Calculated properties

## Zn_Hf near the a-HfO2/a-InGa3Zn2O8 interface, interface 2, depth 5.6 Å into a-HfO2, 7 oxygen neighbors
HISS results
remark: one site in one model; a metastable level in HSE06; involves a charge at which the stack's own anions bond to each other; not converged with the cell's size; the same calculation in HSE06 missed its lab check
thermodynamic charge-state transition energy (+2/+1) measured from the valence band top of amorphous InGa3Zn2O8: 1.90 eV

## beta-Ga2O3 (C2/m), S_O, on O bonded to 3 Ga at 1.91 Å on average, magnetization 1 μB per cell at charge +1 and 0 μB per cell at charge 0
DD-r2SCAN results
remark: one charge is never the lowest (negative U); such values missed their lab check
Franck–Condon relaxation energy in charge state +1 after a vertical transition from charge state 0: 1.00 eV
dimensionless Huang–Rhys coupling constant S for the defect relaxing in charge state +1 from its charge 0 geometry: 29
1D effective phonon energy ħΩ, charge +1, +1/0 CCD: 27 meV
Franck–Condon relaxation energy in charge state 0 after a vertical transition from charge state +1: 1.11 eV
dimensionless Huang–Rhys coupling constant S for the defect relaxing in charge state 0 from its charge +1 geometry: 31
1D effective phonon energy ħΩ, charge 0, +1/0 CCD: 29 meV

## interstitial hydrogen in amorphous indium gallium oxide (In:Ga = 1:5), number of atoms: 180, sample index: 3, Fermi level: CBM, reference: ½H2
HSE06 (relaxed in HSE06) results
remark: a learned potential made the glass; the activation energy is too high, to judge by measurements
E_f + E_m (lowest formation energy, long-range migration barrier), q = +1: 0.58 eV

## clean rutile TiO2 (110) surface, ordered monolayer of the thiol C12H10S (R-SH → RS* + H*, R = biphenyl-4-yl, H* on a surface anion), Γ = 3.49 molecules nm⁻², 2/cell
optB88-vdW on rev-vdW-DF2 geometries results
remark: this kind of calculation missed its lab check; sensitive to the slab's thickness; such changes were mostly too negative
coating-induced vacuum level shift without band bending: -0.84 eV

## interstitial O near the interface of ZrO2/SiO2 on Si(001), 2.4 Å into the amorphous SiO2 from interface 3, the second interface of SiO2 with ZrO2, bonded to 2 Si at charge 0, bonded to 2 Si at charge -2
HSE06 hybrid DFT results
remark: one site in one model
integrated spin density in charge state -2: 0.00 Bohr magnetons
nearest-neighbour distance of the O atom (O–Si), q = -2: 1.581 Å
IAO atomic charge of O for the defect in charge state -2: -0.93 e

## a-In–Ga–Zn–O with cation ratio In:Ga:Zn = 10:1:1, In atom (bonded to 5 O; to 6 O without the defect; 2.83 Å from the defect) at an O vacancy holding one H (charge +1; as H on metal; the missing O was bonded to 3 In and 1 Ga; nearest metals Ga at 1.9 Å, In at 2.3 Å, In at 2.5 Å, In at 2.8 Å and In at 3.5 Å)
LAK on r2SCAN geometries results
remark: such values missed their lab check, which had only other elements; a learned potential made the glass
¹¹⁵In quadrupolar coupling constant C_Q: 259 MHz

## product complex of the vapor-phase ligand redistribution SiCl3CH3 + Al(CH3)3 → SiCl2(CH3)2 + Al(CH3)2Cl, singlet state
r2SCAN-D4//ωB97X-D3(BJ) results
remark: not checked against measurements
H_rel (298 K, separated reactants as zero): -130.3 kJ mol⁻¹

## a-In–Ga–Zn–O with cation ratio In:Ga:Zn = 2:3:1, In atom (bonded to 6 O; 2.80 Å from the defect) at interstitial H (charge +1; as a hydroxyl; nearest metals Ga at 2.5 Å, Ga at 2.6 Å, Ga at 2.6 Å, Zn at 2.7 Å and In at 2.8 Å)
r2SCAN meta-GGA results
remark: not checked against measurements; a learned potential made the glass; without the cell's charged background, about 0.2 eV higher per unit of positive charge; with the core hole its sign may differ
ΔE_B(In 1s, initial state) with respect to the pristine-film In average: -0.02 eV
ΔE_B(In 1s, initial state) with respect to the same site in the defect-free cell: -0.17 eV

## single Ag adatom at a triangular-microfacet step edge (B step) on the (111) face of Au
r2SCAN+rVV10 results
remark: this method missed its lab check on barriers
terrace hopping barrier, upper terrace: 0.078 eV
E_d for hopping along the lower side of the step edge: 0.280 eV
hopping barrier for interlayer transport down the step, measured from the upper-edge site: 0.329 eV
Ehrlich–Schwoebel barrier for hopping (step-descent saddle energy minus terrace saddle energy): 0.215 eV
interlayer diffusion barrier by the exchange (push-out) mechanism, from the upper step edge: 0.306 eV
Ehrlich–Schwoebel barrier for exchange (step-descent saddle energy minus terrace saddle energy): 0.192 eV

## (111)-oriented CoSi2 with a bare surface ending in the atomic planes Si, Co, Si, O atom (bonded to H and C, and to Si of the surface) of intact adsorbed tBuOH, adsorbed at an areal density of 0.91/nm²
r2SCAN ΔSCF on r2SCAN+rVV10 geometries results
remark: not checked against measurements
core-level O 1s binding-energy shift (relative to O bonded to H and C in gaseous tBuOH, after adding the adsorbate-free surface's work function): 0.45 eV
initial-state part of the O 1s shift (relative to O bonded to H and C in gaseous tBuOH, after adding the adsorbate-free surface's work function): 3.60 eV
final-state (screening) part of the O 1s shift (relative to O bonded to H and C in gaseous tBuOH, after adding the adsorbate-free surface's work function): -3.15 eV

## interstitial O near the interface of amorphous ZrO2 on amorphous Al2O3, 4.4 Å into the amorphous ZrO2 from interface 2, bonded to 2 O + 1 Zr at charge +2, bonded to 3 Zr at charge -2
r2SCAN meta-GGA results
remark: one site in one model; the same calculation in HSE06 missed its lab check
Hubbard U of the defect level, U_eff, with q = +1 as the middle charge state: 0.72 eV
Hubbard U of the defect level, U_eff, with q = 0 as the middle charge state: 0.61 eV

## a bilayer of GaSe-type GaInS2 (S-In-Ga-S from the bottom) on ZrS2 in AbC BaaB stacking, sites lettered from the bottom, anions in capitals, strained to a common lattice
DFT-LDA results
remark: not checked against measurements
energy relative to AbC AccA stacking: 21.11 meV per unit cell
perpendicular distance between facing atomic planes of neighbouring layers: 2.916 Å
dipole potential step (upper vacuum relative to lower vacuum): 357.5 mV
interlayer shear phonon frequency with the layers treated as rigid: 12.1 cm^-1
interlayer breathing mode frequency in the rigid-layer approximation: 33.1 cm^-1